scalar-relativistic r2SCAN gives an isolated pair of neutral Na and Al atoms (lowest electronic state found, positive if the Al end is positive) a dipole at 2.4 Å internuclear separation of -4.11 D and a dipole at 2.6 Å internuclear separation of -4.49 D.
vdW-DF2 predicts that MgCp2 adsorbed on Ru(0001), with a full layer of H in fcc hollows (coverage 0.99 per nm², intact) (remark: not checked against measurements) has a ΔE_ads (negative means binding) of -0.47 eV.